compound & space group & system & method & net spin on all the B atoms [electrons] & net spin on all the N atoms [electrons] \\
\hline
boron nitride & F-43m & N-on-B antisite ($\mathrm{N_{B}}$), +1 charge state, S = 1/2, near-C3v symmetry & DD-PBE0 on HSE06 geometries & 0.04 & 0.96 \\